Compound & Case & Method & Remark & Result \\
\hline
clean Si0.25Ge0.75(001)-2×1 & band of the Si-Si stretch of SiH3 bonded to Si (mixed with the motion of the slab's own bonds; one mode per cell) at the reacting site after the step SiH4(g) → SiH3* + H* (at the two atoms of one dimer (bare Si and bare Si)), cell area 2.5 nm² & rev-vdW-DF2 & the product may have lower forms & mean internuclear distance r of the bonds taking part in the stretch 2.342 Å \\
β-Si3N4(0001) covered with NH2 (6.0 nm⁻²) and NH (6.0 nm⁻²) & band of the antisymmetric N-H stretch of hydrogen-bonded NH2 bonded to Hf and Si (one mode per cell) at the reacting site after the step N-H* + Hf(OMe)4 → N-Hf(OMe)3* + MeOH, cell area 1.5 nm² & r²SCAN+rVV10 & the product may have lower forms & mean internuclear distance r of the bonds taking part in the stretch 1.017 Å; longitudinal Cartesian force constant between the bonded atoms 39.5 eV/Å²; H···N hydrogen-bond length 2.17 Å \\
α-cristobalite SiO2(101) surface with 4.9 single silanol groups per nm² & band of the antisymmetric Si-Cl stretch of Cl bonded to Si (mixed with the skeletal bend at Si bonded to three Cl and O; 2 modes per cell) at the reacting site after the step Hf-O-H* + SiCl4 → Hf-O-SiCl3* + HCl (earlier: HfCl4 binds at O-H and loses Cl as HCl, then H2O replaces the grafted group's Cl with OH, releasing HCl (three times)), cell area 1.6 nm² & r²SCAN+rVV10 & the product may have lower forms & mean internuclear distance r of the bonds taking part in the stretch 2.032 Å; longitudinal Cartesian force constant between the bonded atoms 15.2 eV/Å²; band composition (share of the assigned motion) 64 % \\
OH/H-terminated Ge(100)-(2×1) (one of each per dimer, all OH on the same side of the dimer row) & band of the C-C stretch of CH3 bonded to C (mixed with the N-C stretch of CH3 bonded to N; the higher in wavenumber of 2 such; one mode per cell) at the reacting site after the step O-H* + Hf(NEtMe)4 → O-Hf(NEtMe)3* + HNEtMe, cell area 1.3 nm² & GGA-PBEsol & the product may have lower forms & mean internuclear distance r of the bonds taking part in the stretch 1.514 Å \\
hydroxyl-terminated monoclinic ZrO2(-111) with 2.3 terminal and 2.3 bridged OH per nm² plus 2.3 coadsorbed H2O per nm² & band of the free O-H stretch of hydrogen-bonded OH2 bonded to Zr (3 modes per cell), cell area 1.3 nm² & GGA-PBEsol & - & mean internuclear distance r of the bonds taking part in the stretch 0.978 Å \\
hydrogen-terminated silicon (100)-(2×1) with one hydrogen atom at each end of every dimer & band of the antisymmetric Mo-O stretch of O bonded to Mo (one mode per cell) at the reacting site after the step Si-H* + MoO2Cl2 → Si-MoO2Cl* + HCl, cell area 1.2 nm² & GGA-PBEsol & the product may have lower forms & mean internuclear distance r of the bonds taking part in the stretch 1.690 Å \\
clean Si0.75Ge0.25(001)-2×1 & band of the Si-Si stretch of SiH bonded to two Cl and Si (mixed with the motion of the slab's own bonds; symmetric Si-Cl stretch of Cl bonded to Si; one mode per cell) at the reacting site after the step SiH2Cl2(g) → SiHCl2* + H* (at the two atoms of one dimer (bare Si and bare Si)), 2.4 nm² cell & r²SCAN+rVV10 & the product may have lower forms & mean internuclear distance r of the bonds taking part in the stretch 2.319 Å; longitudinal Cartesian force constant between the bonded atoms 9.9 eV/Å²; band composition (share of the assigned motion) 30 % \\
hydroxylated (0001) surface of α-Al2O3 at a bridging OH coverage of 15.3 nm⁻² & band of the O-H stretch of hydrogen-bonded OH bonded to two Al (the 3rd highest in wavenumber of 4 such; one mode per cell) at the reacting site before the step O-H* + O-MoF5* → (O)2MoF4* + HF (earlier: MoF6 binds at O-H and loses F as HF), cell area 1.4 nm² & rev-vdW-DF2 & - & mean internuclear distance r of the bonds taking part in the stretch 0.979 Å \\
H-passivated 4H-SiC(000-1) with single-bilayer steps & band of the Si-H stretch of SiH bonded to three C (2 modes per cell) at the reacting site before the step H* + H* → H2(g) (at two neighbouring atoms of a step's edge (Si-H and Si-H); with very narrow terraces), cell area 2.6 nm² & GGA-PBEsol & - & mean internuclear distance r of the bonds taking part in the stretch 1.512 Å \\
hydroxylated monoclinic HfO2(-111), with 2.3 terminal OH and 2.3 bridging OH per nm² & band of the antisymmetric Hf-O stretch of O bonded to three Hf (mixed with the antisymmetric Hf-O stretch of O bonded to two Hf; skeletal bend at Hf bonded to seven O; one mode per cell) at the reacting site before the step (O)2HfCl2* + H2O → (O)2HfCl(OH)* + HCl (earlier: HfCl4 binds at O-H and loses Cl as HCl, then the grafted group loses Cl as HCl to another O-H), 1.3 nm² cell & r²SCAN+rVV10 & - & mean internuclear distance r of the bonds taking part in the stretch 2.046 Å; longitudinal Cartesian force constant between the bonded atoms 8.8 eV/Å² \\
(10-10) surface of AlN with one OH group bonded to each outermost aluminum and one hydrogen atom to each outermost nitrogen & band of the antisymmetric Al-N stretch of NH bonded to three Al (mixed with the skeletal bend at NH bonded to three Al; skeletal bend at Al bonded to three N and O; 9 modes per cell), cell area 0.9 nm² & r²SCAN+rVV10 & - & mean internuclear distance r of the bonds taking part in the stretch 1.889 Å; longitudinal Cartesian force constant between the bonded atoms 9.5 eV/Å²; band composition (share of the assigned motion) 56 % \\
clean Ru(0001) & band of the Ru-N stretch of NH2 bonded to N and Ru (mixed with the skeletal bend at NH bonded to N and two Ru; one mode per cell) at the reacting site after the step N2H4 → NHNH2* + H* (N2H4 dissociates at a bond to H), cell area 1.0 nm² & r²SCAN+rVV10 & the product may have lower forms & mean internuclear distance r of the bonds taking part in the stretch 2.174 Å; longitudinal Cartesian force constant between the bonded atoms 5.2 eV/Å²; band composition (share of the assigned motion) 49 % \\
fluorinated bixbyite In2O3(111), with 10.1 F per nm² & band of the In-F stretch of F bonded to two In (4 modes per cell), cell area 1.8 nm² & rev-vdW-DF2 & one of several forms of this termination & mean internuclear distance r of the bonds taking part in the stretch 2.101 Å \\
hydroxylated β-Ga2O3(010), with 5.8 terminal OH and 5.8 bridging OH per nm² & band of the O-H stretch of OH bonded to Ga (4 modes per cell), 1.4 nm² cell & r²SCAN+rVV10 & - & mean internuclear distance r of the bonds taking part in the stretch 0.962 Å \\